Sr$_2$MgAg$_3$As$_4$ (strontium magnesium silver arsenide) (space group P-4m2, no. 115) by r2SCAN => interband ε2 (0.5 eV) 16, interband ε2 (0.75 eV) 8.3, interband ε2 (1 eV) 4.2, interband ε2 (1.25 eV) 4.0, interband ε2 (1.5 eV) 3.2, interband ε2 (2 eV) 5.6
cesium nitridotrioxoosmate(VIII) (space group Pnma, no. 62) by r2SCAN => gap slope with pressure -56.2 meV/GPa, calculated gap slope with log volume 0.99 eV, calculated least direct gap slope with log volume 0.76 eV, hydrostatic bulk modulus 17.7 GPa
C$_2$H$_9$N$_4$NaO$_3$S (space group P-1, no. 2) by r2SCAN+rVV10 => bulk modulus 22 GPa
Ra$_2$YbSnO$_6$ (radium ytterbium tin oxide) (space group Fm-3m, no. 225) by r2SCAN => field gradient Vzz (Ra) -1.24 ×10²¹ V/m², field gradient's asymmetry (Ra) 0.19, field gradient Vzz (Sn) -2.57 ×10²¹ V/m², field gradient's asymmetry (Sn) 0.09, field gradient Vzz (O) 7.62 ×10²¹ V/m², field gradient's asymmetry (O) 0.11
Na$_2$PdIn$_8$ intermetallic (space group P4/mmm, no. 123) by r2SCAN => interband ε2 (3 eV) 4.7, interband ε2 (5 eV) 3.2
MnNpTiO$_6$ (manganese neptunium titanium oxide) (space group P-31c, no. 163) by r2SCAN+U => magnetisation 0.63 T
Sr$_3$AcSb$_2$N (space group Immm, no. 71) by r2SCAN+rVV10 shifted to the HSE06 gap => refractive index at 589 nm (along a) 3.37, refractive index at 589 nm (along b) 3.55, refractive index at 589 nm (along c) 3.23
Sr₄IrBi (space group No. 15) by r2SCAN => nearest neighbours (Sr–Ir) 3.07 Å, nearest neighbours (Sr–Bi) 3.47 Å
YPd$_{14}$In intermetallic (space group P4/mmm, no. 123) by r2SCAN => interband ε2 (3 eV) 11, interband ε2 (5 eV) 6.6
YScCuGa (space group F-43m) by r2SCAN => elastic constant (C11) 128 GPa, elastic constant (C12) 58.6 GPa, elastic constant (C44) 44.5 GPa
Mg2Cu5Ga4 (space group Fmmm) by r2SCAN => permittivity at 633 nm (ε1) -17, permittivity at 633 nm (ε2) 24
AgIn3Sn2 (space group Cmmm) by r2SCAN => states at the Fermi level 0.41 per eV per atom